In3Al2P2As3 (space group Cm), neutral vacant As site (site 2 of 3), 30-atom cell
functional: DFT-PBEsol
remark: doubtful
cell spin magnetic moment: 0.333 Bohr magnetons
maximum spin magnetic moment on a single atom: 0.023 Bohr magnetons